Computed values

Ge substituting for Ga (site 1 of 3) in InGa3Te3Se (P3m1) (1 in 12) was studied in optB88-vdW (remark: doubtful: it includes the strain energy of another functional's geometry), where its substitution energy E<sub>sub</sub> equals 1.16 eV.